First-principles data

According to r²SCAN, Ag3 Al1 Ca4 (Pmm2, No. 25) has a colour CIELAB (L*) of 86, a colour CIELAB (a*) of -2, a colour CIELAB (b*) of 4 and a colour CIELAB (C*) of 5.